First-principles data

* Al-substituting Ti at the [001] symmetric tilt Σ5 (210) grain boundary in CsCl-type RuAl, Al substitutional site, 3.6 Å off the boundary plane, 1 solute/1.19 nm²: DFT (r2SCAN) (remark: not checked against measurements) solute binding energy relative to a substitutional site in bulk RuAl, negative if bound 0.15 eV